{"compound": "Pb2CoO2Cl2", "space_group": "I4/mmm", "method": "rev-vdW-DF2", "formation enthalpy [eV/atom]": -1.13}
{"compound": "C10H18Br2N4Se2Sn", "space_group": "P-1", "method": "MACE-MPA-0+D3(BJ) (machine-learned potential)", "formation enthalpy [eV/atom]": -0.22}
{"compound": "TiMoInC", "space_group": "P6₃mc", "method": "hybrid DFT (HSE06)", "formation enthalpy [eV/atom]": -0.49}
{"compound": "GdNi4Ga2Al", "space_group": "R-3m", "method": "hybrid DFT (HSE06)", "formation enthalpy [eV/atom]": -0.53}
{"compound": "Mg2SbP3", "space_group": "Cmc21", "method": "PET-OMat-S+D3(BJ) (machine-learned potential)", "formation enthalpy [eV/atom]": -0.19}
{"compound": "Na₃Ag₃Zn₂NiO₆", "space_group": "P31m", "method": "DFT (r2SCAN)", "formation enthalpy [eV/atom]": -0.94}
{"compound": "BaGa₂Al₂O₇", "space_group": "R32", "method": "SevenNet-l3i5 (machine-learned potential)", "formation enthalpy [eV/atom]": -2.30}
{"compound": "NbRhCoCu", "space_group": "F4̄3m", "method": "DFT (PBEsol)", "formation enthalpy [eV/atom]": -0.19}
{"compound": "Ga3AlBSb5", "space_group": "R3m", "method": "BEEF-vdW", "formation enthalpy [eV/atom]": 0.05}
{"compound": "Sr₃In₄O₉", "space_group": "R32", "method": "WC", "remark": "doubtful: it includes the strain energy of another functional's geometry", "formation enthalpy [eV/atom]": -2.13}
{"compound": "CsRb₂ReO₄", "space_group": "I4̄2m", "method": "DFT (LDA)", "remark": "doubtful: it includes the strain energy of another functional's geometry", "formation enthalpy [eV/atom]": -1.86}
{"compound": "Sc₅In₂N₇", "space_group": "C2/m", "system": "C2/m-ordered, unlike-pair fraction 38%", "method": "PET-OMAD-S (machine-learned potential)", "formation enthalpy [eV/atom]": -1.43}
{"compound": "KUCuSe₃", "space_group": "Cmcm", "method": "hybrid DFT (HSE06)", "remark": "doubtful: it includes the strain energy of another functional's geometry", "formation enthalpy [eV/atom]": -1.43}
{"compound": "Zr2N2Te", "space_group": "Immm", "method": "DFT (PBEsol)", "formation enthalpy [eV/atom]": -1.49}
{"compound": "ZrBi₂Sb", "space_group": "Cmc2₁", "method": "AM05", "formation enthalpy [eV/atom]": -0.28}
{"compound": "Ti3VC2P2", "space_group": "P-3m1", "method": "hybrid DFT (HSE06)", "remark": "doubtful: it includes the strain energy of another functional's geometry", "formation enthalpy [eV/atom]": -1.09}